First-principles data

## CrPt4Ni3 [#139]
GGA-PBEsol results
atomic volume: 13.0 A^3/atom